DFT results

According to r²SCAN+rVV10, RbPaOS2 (P21/m) has an energy separation between the two highest valence bands of 0.04 eV. At the r²SCAN level, KErMo2O8 (Pbcn) shows an energy separation between the two highest valence bands of 0.00 eV. According to r²SCAN, InGeF7 (P21) has an energy separation between the two highest valence bands of 0.03 eV. At the r²SCAN level, KAsSeO6 (P312) shows an energy separation between the two highest valence bands of 0.01 eV. At the r²SCAN+rVV10 level, C11H8O3 (C2/c) shows an energy separation between the two highest valence bands of 0.00 eV. At the r²SCAN level, CaAg2TiS4 (I-42m) shows an energy separation between the two highest valence bands of 0.10 eV. According to r²SCAN, ordered Ga0.75Al0.25N (P-43m) has an energy separation between the two highest valence bands of 0.00 eV. At the r²SCAN+rVV10 level, ordered Rb0.5K0.5Se (P-62m) shows an energy separation between the two highest valence bands of 0.00 eV. At the r²SCAN+rVV10 level, RbYMgBr6 (P-31c) shows an energy separation between the two highest valence bands of 0.00 eV. According to r²SCAN, LiAgSnCl6 (P-31c) has an energy separation between the two highest valence bands of 0.00 eV. According to r²SCAN+rVV10, CH3LiO3 (Pna21) has an energy separation between the two highest valence bands of 0.00 eV. At the r²SCAN level, SrBe2AsP (I4mm) shows an energy separation between the two highest valence bands of 0.00 eV. According to r²SCAN, MgScON (P4/mmm) has an energy separation between the two highest valence bands of 0.00 eV. According to r²SCAN, Sr5Ta4O15 (P-3m1) has an energy separation between the two highest valence bands of 0.12 eV. According to r²SCAN, YCuSnSeS2 (Cmcm) has an energy separation between the two highest valence bands of 0.00 eV. According to r²SCAN+rVV10, Ba2OI2 (Ibam) has an energy separation between the two highest valence bands of 0.06 eV. At the r²SCAN+rVV10 level, CsK2BS3 (Pmmn) shows an energy separation between the two highest valence bands of 0.06 eV. At the r²SCAN level, CsPaH2F8 (P-3) shows an energy separation between the two highest valence bands of 0.12 eV. At the r²SCAN+rVV10 level, C16H10ClN3O2Zn (P21/m) shows an energy separation between the two highest valence bands of 0.13 eV. According to r²SCAN, Tb(IO3)3 (P21/c) has an energy separation between the two highest valence bands of 0.00 eV. At the r²SCAN level, LaVO4 (I41/a) shows an energy separation between the two highest valence bands of 0.00 eV. According to r²SCAN+rVV10, C18H14N4O6Zn (P-1) has an energy separation between the two highest valence bands of 0.02 eV. According to r²SCAN+rVV10, Y2H2IBr3 (P3m1) has an energy separation between the two highest valence bands of 0.00 eV. According to r²SCAN, Na3VO2S2 (Pbca) has an energy separation between the two highest valence bands of 0.00 eV.